{"formula": "Li1 Ni1", "sg": "P-6m2", "xc": "GGA-PBEsol", "volumetric mass density [g/cm³]": 5.01, "E_compound − E_competing phases [meV atom⁻¹]": 2, "density of states at the Fermi level [per eV per atom]": 0.59}
{"formula": "Hg2 Te1", "sg": "P3m1", "xc": "r2SCAN+rVV10", "volumetric mass density [g/cm³]": 9.18, "E_compound − E_competing phases [meV atom⁻¹]": 12, "energy of cohesion [eV per atom]": 1.42, "density of states at the Fermi level [per eV per atom]": 0.11}
{"formula": "CuIn2GeO6", "sg": "Pnma", "xc": "r2SCAN+rVV10", "volumetric mass density [g/cm³]": 6.74, "E_compound − E_competing phases [meV atom⁻¹]": 25, "energy of cohesion [eV per atom]": 4.73}
{"formula": "SrMn2Co2Ga2Ge2", "sg": "P4mm", "xc": "r²SCAN", "volumetric mass density [g/cm³]": 6.78, "E_compound − E_competing phases [meV atom⁻¹]": 118, "energy of cohesion [eV per atom]": 3.74, "density of states at the Fermi level [per eV per atom]": 0.43}
{"formula": "As3 Sc3 Sr1", "sg": "Pnma", "xc": "r²SCAN", "volumetric mass density [g/cm³]": 4.32, "E_compound − E_competing phases [meV atom⁻¹]": 188, "energy of cohesion [eV per atom]": 4.44, "density of states at the Fermi level [per eV per atom]": 0.42}
{"formula": "Au2 Mo1 S6 Sn1", "sg": "P1", "xc": "r2SCAN+rVV10", "volumetric mass density [g/cm³]": 5.84, "E_compound − E_competing phases [meV atom⁻¹]": 48, "energy of cohesion [eV per atom]": 4.00}
{"formula": "Ca1 Te5 Ti2", "sg": "P-1", "xc": "r²SCAN", "volumetric mass density [g/cm³]": 5.34, "E_compound − E_competing phases [meV atom⁻¹]": 41, "energy of cohesion [eV per atom]": 3.91, "density of states at the Fermi level [per eV per atom]": 0.23}
{"formula": "Sn2 Sr1", "sg": "P63/mmc", "xc": "r2SCAN+rVV10", "volumetric mass density [g/cm³]": 5.42, "E_compound − E_competing phases [meV atom⁻¹]": 89, "energy of cohesion [eV per atom]": 3.50, "density of states at the Fermi level [per eV per atom]": 0.26}
{"formula": "Fe1 H6 Sr2", "sg": "Fm-3m", "xc": "r²SCAN", "volumetric mass density [g/cm³]": 3.88, "E_compound − E_competing phases [meV atom⁻¹]": -140, "energy of cohesion [eV per atom]": 3.05}
{"formula": "Co1 Ge1 Rh1", "sg": "Pnma", "xc": "r²SCAN", "volumetric mass density [g/cm³]": 10.00, "E_compound − E_competing phases [meV atom⁻¹]": 130, "energy of cohesion [eV per atom]": 4.91, "density of states at the Fermi level [per eV per atom]": 0.67}
{"formula": "Co1 Fe1", "sg": "R-3m", "xc": "r²SCAN", "volumetric mass density [g/cm³]": 8.24, "E_compound − E_competing phases [meV atom⁻¹]": 229, "energy of cohesion [eV per atom]": 4.69, "density of states at the Fermi level [per eV per atom]": 0.58, "lab value": "Co1 Fe1 (wairauite, Pm-3m): density 8.2 g/cm³"}
{"formula": "In5 K1 S8", "sg": "C2/m", "xc": "r²SCAN", "volumetric mass density [g/cm³]": 4.31, "E_compound − E_competing phases [meV atom⁻¹]": -2, "energy of cohesion [eV per atom]": 3.49}
{"formula": "Zr2Ge3", "sg": "Pmma", "xc": "r²SCAN", "volumetric mass density [g/cm³]": 7.20, "E_compound − E_competing phases [meV atom⁻¹]": 6, "energy of cohesion [eV per atom]": 5.32, "density of states at the Fermi level [per eV per atom]": 0.24}
{"formula": "Er1 Hf1 Si2 Zn1", "sg": "Pmm2", "xc": "r²SCAN", "volumetric mass density [g/cm³]": 8.63, "E_compound − E_competing phases [meV atom⁻¹]": 58, "density of states at the Fermi level [per eV per atom]": 0.34}
{"formula": "Ag2MgO2", "sg": "P-1", "xc": "r²SCAN", "volumetric mass density [g/cm³]": 6.44, "E_compound − E_competing phases [meV atom⁻¹]": 43, "energy of cohesion [eV per atom]": 3.86}
{"formula": "Mo2Sb3P2", "sg": "Pmmm", "xc": "r2SCAN+rVV10", "volumetric mass density [g/cm³]": 6.91, "E_compound − E_competing phases [meV atom⁻¹]": 170, "energy of cohesion [eV per atom]": 4.17, "density of states at the Fermi level [per eV per atom]": 0.46}
{"formula": "Hf1 Sc1 Se5 Y1", "sg": "P1", "xc": "r2SCAN+rVV10", "volumetric mass density [g/cm³]": 5.67, "energy of cohesion [eV per atom]": 5.45, "density of states at the Fermi level [per eV per atom]": 0.052}
{"formula": "Pt3 Sb5 Ti1", "sg": "P21/c", "xc": "r2SCAN+rVV10", "volumetric mass density [g/cm³]": 10.61, "E_compound − E_competing phases [meV atom⁻¹]": 89, "energy of cohesion [eV per atom]": 4.70, "density of states at the Fermi level [per eV per atom]": 0.16}
{"formula": "Ba3 Hf1 Se5", "sg": "P-1", "xc": "r²SCAN", "volumetric mass density [g/cm³]": 5.51, "E_compound − E_competing phases [meV atom⁻¹]": 63, "energy of cohesion [eV per atom]": 4.87}
{"formula": "Li2Cu3O4", "sg": "C2/m", "xc": "r2SCAN+U", "volumetric mass density [g/cm³]": 5.22, "E_compound − E_competing phases [meV atom⁻¹]": 14}
{"formula": "IrZn4", "sg": "C2/c", "case": "no spin", "xc": "r²SCAN", "volumetric mass density [g/cm³]": 10.95, "energy of cohesion [eV per atom]": 2.85, "density of states at the Fermi level [per eV per atom]": 0.333}
{"formula": "Ir1 Ni1 Ta1 Te2", "sg": "P63mc", "xc": "r2SCAN+rVV10", "volumetric mass density [g/cm³]": 10.77, "energy of cohesion [eV per atom]": 5.43, "density of states at the Fermi level [per eV per atom]": 0.89}
{"formula": "Al1 Li2 Mn2 Ni1 O8", "sg": "P21", "xc": "r2SCAN+U", "volumetric mass density [g/cm³]": 4.25, "E_compound − E_competing phases [meV atom⁻¹]": 6}
{"formula": "Ho1 Ni1 Pb5", "sg": "Cm", "xc": "r²SCAN", "volumetric mass density [g/cm³]": 11.09, "E_compound − E_competing phases [meV atom⁻¹]": 36, "density of states at the Fermi level [per eV per atom]": 0.49}
{"formula": "Hf2 O6 Si1", "sg": "P-1", "xc": "r²SCAN", "volumetric mass density [g/cm³]": 7.44, "E_compound − E_competing phases [meV atom⁻¹]": 81, "energy of cohesion [eV per atom]": 7.31}
{"formula": "W5Si2", "sg": "Cmmm", "xc": "r²SCAN", "volumetric mass density [g/cm³]": 15.63, "E_compound − E_competing phases [meV atom⁻¹]": 222, "energy of cohesion [eV per atom]": 6.94, "density of states at the Fermi level [per eV per atom]": 0.50}
{"formula": "Fe3Pd2Sb10", "sg": "P21212", "xc": "r2SCAN+rVV10", "volumetric mass density [g/cm³]": 8.25, "E_compound − E_competing phases [meV atom⁻¹]": 37, "energy of cohesion [eV per atom]": 3.56, "density of states at the Fermi level [per eV per atom]": 0.19}
{"formula": "Cu9 F60 Nb10", "sg": "I4/m", "xc": "r2SCAN+U", "volumetric mass density [g/cm³]": 2.28, "E_compound − E_competing phases [meV atom⁻¹]": 43}
{"formula": "HfTa2W4", "sg": "R3", "xc": "r²SCAN", "volumetric mass density [g/cm³]": 16.96, "E_compound − E_competing phases [meV atom⁻¹]": 64, "energy of cohesion [eV per atom]": 7.80, "density of states at the Fermi level [per eV per atom]": 0.42}
{"formula": "Co1 In1 O5 Te1", "sg": "P21/m", "xc": "r2SCAN+U+rVV10", "volumetric mass density [g/cm³]": 5.82, "E_compound − E_competing phases [meV atom⁻¹]": 95}
{"formula": "Be2 O4 Si1", "sg": "Pmn21", "xc": "r²SCAN", "volumetric mass density [g/cm³]": 2.98, "E_compound − E_competing phases [meV atom⁻¹]": 76, "energy of cohesion [eV per atom]": 6.29, "lab value": "Be2 O4 Si1 (phenazite, R-3): density 3 g/cm³ (298 K)"}
{"formula": "B1 Sc1 W4", "sg": "Cmcm", "xc": "r²SCAN", "volumetric mass density [g/cm³]": 14.80, "E_compound − E_competing phases [meV atom⁻¹]": 112, "energy of cohesion [eV per atom]": 7.13, "density of states at the Fermi level [per eV per atom]": 0.43}